With r2SCAN+U+rVV10, we obtain for TlMnTiCl$_6$ (Cc, No. 9) an electron effective mass along b of 7.8 m0, an electron effective mass along a of 12 m0 and an electron mass parallel to the c-axis of 16 m0. With r2SCAN, we obtain for Sr$_2$PdAg (P2$_1$/m, No. 11) a stiffness coefficient c$_{46}$ of -0.2 GPa. With r2SCAN, we obtain for La$_4$Ni$_2$Zn$_3$ (P2/m, No. 10) a per-atom electron population of the occupied Zn(3d) states of 9.9 and a zinc 3d band centre (filled states only, Fermi level at zero) of -7.18 eV. With r2SCAN, we obtain for Sc$_6$RhAg (I4/mmm, No. 139) a distance between the nearest scandium and silver atoms of 2.86 Å, a distance between the nearest scandium and rhodium atoms of 2.86 Å and a nearest-neighbour Sc–Sc distance of 3.21 Å. Calculations on Y$_2$AgSn (Amm2, No. 38) with r2SCAN yield a distance between the nearest silver and tin atoms of 2.91 Å and a distance between the nearest yttrium and silver atoms of 3.11 Å. With r2SCAN, we obtain for Sr$_2$NiPt$_3$Sb$_4$ (P$\bar{4}$m2, No. 115) a 400–700 nm absorption cross section per volume of a sphere in water in the small-particle limit of 24 μm²/μm³ and a 700–1350 nm absorption cross section per volume of a sphere in water in the small-particle limit of 7.7 μm²/μm³. With r2SCAN, we obtain for Ti$_7$Zn$_3$ (C2/m, No. 12) a relative change in magnetic moment per unit volumetric strain, (dM/M)/(dV/V) of 2.60 and a B of 104 GPa. Calculations on NbNi$_4$Ru (F$\bar{4}$3m, No. 216) with r2SCAN yield a CIELAB lightness L* of 83, a CIELAB a* of 2, a colour coordinate b* of 0.00 and a C* (CIELAB color) of 2. Calculations on Ba3Rh2Bi4 (C2/m) with HSE06 yield a calculated band gap with SOC of 0.00 eV. With r2SCAN, we obtain for ScHfCoRu (F$\bar{4}$3m, No. 216) a formation energy per atom of -0.57 eV per atom. With r2SCAN with spin–orbit coupling, we obtain for KSn$_2$I$_5$ (I4/mcm, No. 140) an energy separation of the spin-split valence bands of 0.00 meV, a VB spin-splitting coefficient α of 0.00 eV Å, a spin-splitting energy ΔE (CB) of 0.00 meV and a CB spin-splitting coefficient α of 0.00 eV Å. Calculations on La$_2$Ir$_2$Ga (C2/c, No. 15) with r2SCAN yield a wavelength of the reflectance dip of 540 nm and a reflectivity at the dip of 47 %. With r2SCAN+U, we obtain for SrGe$_2$VO$_7$ (C2, No. 5) a V/N of 12.6 Å3/atom. With r2SCAN, we obtain for Cs$_2$PdTeO$_6$ (P$\bar{3}$m1, No. 164) a distance between the nearest tellurium and oxygen atoms of 1.95 Å, a distance between the nearest palladium and oxygen atoms of 2.03 Å and a distance between the nearest cesium and oxygen atoms of 3.26 Å. Calculations on Ba$_2$CuF$_6$ (Cmce, No. 64) with r2SCAN yield an electron mass parallel to the c-axis of 8.1 m0 and an electron effective mass along b of 9.3 m0. Calculations on ScRhAl$_2$ (Pnma, No. 62) with r2SCAN yield an ω$_p$ of 1.95 eV, an rms Fermi velocity ⟨v_F²⟩^(1/2) of 2.74 ×10⁵ m/s, a ρλ of 38.2 ×10⁻¹⁶ Ω m², a smallest principal plasma frequency of 1.27 eV, a highest plasma frequency ω$_p$ in any direction of 2.74 eV and an electrical resistivity times electron mean free path (ρ·λ) for transport along the best axis of 20.9 ×10⁻¹⁶ Ω m². With r2SCAN, we obtain for VCo$_2$Ni$_8$ (C2/m, No. 12) a mean Bader effective charge Q$_B$ of V of 1.16 e, a mean Bader effective charge Q$_B$ of Co of 0.18 e and a mean Bader effective charge Q$_B$ of Ni of -0.19 e. With r2SCAN, we obtain for MgTi$_3$Ir$_4$ (R$\bar{3}$m, No. 166) a DOS(E$_F$) (with SOC) of 0.79 per eV per atom and a cohesion energy calculated with SO coupling of 5.99 eV per atom. Calculations on BiPtSbO6 (P-31c) with r2SCAN yield a compression modulus of 154 GPa. Calculations on Y$_2$Ir$_2$Si$_2$C (C2/m, No. 12) with HSE06 yield a calculated VBM–CBM gap of 0.00 eV. With r2SCAN, we obtain for ZrRuPtIn (F-43m) a Zr 4d PDOS at E$_F$ (states/eV/Zr atom) of 0.39, a Ru 4d PDOS at E$_F$ (states/eV/Ru atom) of 0.46, a Pt 5d PDOS at E$_F$ (states/eV/Pt atom) of 0.31, an In 5s PDOS at E$_F$ (states/eV/In atom) of 0.032 and an In 5p PDOS at E$_F$ (states/eV/In atom) of 0.21. Calculations on KCdAs (P4/nmm) with r2SCAN+rVV10 yield a compression modulus of 33 GPa. With r2SCAN, we obtain for YTiFe10 (Pmmm) a nearest-neighbour Fe–Fe distance of 2.42 Å, a distance between the nearest titanium and iron atoms of 2.73 Å and a distance between the nearest yttrium and iron atoms of 2.92 Å. Calculations on Mg$_{14}$NiCu (Amm2, No. 38) with r2SCAN yield an absorptive part of the interband relative permittivity at 3 eV of 4.0 and an absorptive part of the interband relative permittivity at 5 eV of 1.0.